At the r²SCAN level, the Sn_Si–Ge_Si pair in α-quartz silica (net charge 0 e) shows a Bader atomic charge at a single Si site (distance to defect centre: 4.6 Å) of 3.25 e and a Bader atomic charge at a single O site (distance to defect centre: 5.1 Å) of -1.63 e.